Calculated properties

rhombohedral Nb4CrMn2Be6 (R-3m) by DFT-r2SCAN → bulk modulus K 136 GPa
cubic Rh3Sn (Pm-3m) by DFT-r2SCAN → bulk modulus K 223 GPa
cubic Tl2Ti2O7 (Fd-3m) by r2SCAN+U+rVV10 → bulk modulus K 187 GPa
tetragonal V2FeC2 (I4/mmm) by DFT-r2SCAN → bulk modulus K 235 GPa
TiTa2O6 (C2/m) by r2SCAN+U → bulk modulus K 237 GPa
ScPS4 (C2/m) by r2SCAN+rVV10 → bulk modulus K 24 GPa
monoclinic Ca2La6YNi3N9 (C2/m) by DFT-r2SCAN → bulk modulus K 118 GPa
hexagonal ZnCo3S8 (P6_3/mmc) by DFT-r2SCAN → bulk modulus K 99 GPa
pyrochlore Bi2Ir2O7 by DFT-r2SCAN → bulk modulus K 205 GPa
tetragonal Ca3LaFe4Si4 (P4mm) by DFT-r2SCAN → bulk modulus K 62 GPa
orthorhombic Mn3SiO8 (Immm) by r2SCAN+U → bulk modulus K 263 GPa
tetragonal LiMgMnMoO4 (I-4m2) by r2SCAN+U → bulk modulus K 152 GPa
orthorhombic CuFeRh2O5 (Cmc2_1) by r2SCAN+U → bulk modulus K 153 GPa
K3Ni2SbO6 (C2/m) by r2SCAN+rVV10 → bulk modulus K 116 GPa
trigonal Y2BO3N (P3m1) by DFT-r2SCAN → bulk modulus K 125 GPa
GeRuO4 (P21/c) by DFT-r2SCAN → bulk modulus K 256 GPa
tetragonal Pa2ZnSi2 (P4/mbm) by DFT-r2SCAN → bulk modulus K 114 GPa
hexagonal CsZr3F13 (P6_3mc) by r2SCAN+rVV10 → bulk modulus K 45 GPa
rhombohedral Co4Zn (R-3m) by DFT-r2SCAN → bulk modulus K 190 GPa
BaMnO3 (P-6m2) by DFT-r2SCAN → bulk modulus K 121 GPa
TaMn2 Laves phase by DFT-r2SCAN → bulk modulus K 119 GPa
monoclinic Cs2Cr3Se4 (Cm) by DFT-r2SCAN → bulk modulus K 20 GPa
trigonal BeB2C2 (P-3m1) by DFT-r2SCAN → bulk modulus K 121 GPa
monoclinic K2NiN2H2 (C2/m) by r2SCAN+rVV10 → bulk modulus K 26 GPa
hexagonal MgVMo3N6 (P-6c2) by DFT-PBEsol → bulk modulus K 265 GPa
trigonal Hf2CdB3 (P-3m1) by DFT-r2SCAN → bulk modulus K 163 GPa
orthorhombic HfRuB2 (Pnma) by DFT-r2SCAN → bulk modulus K 254 GPa
PrH3 (Pmmn) by DFT-r2SCAN → bulk modulus K 76 GPa
tetragonal WReFe2Pt4 (P4/mmm) by DFT-r2SCAN → bulk modulus K 272 GPa
monoclinic Mg3MoN4 (C2/m) by DFT-r2SCAN → bulk modulus K 191 GPa
rhombohedral Sr3MnAsF5 (R-3m) by r2SCAN+U → bulk modulus K 64 GPa
monoclinic Na2FeIrO6 (P2_1/c) by r2SCAN+U → bulk modulus K 129 GPa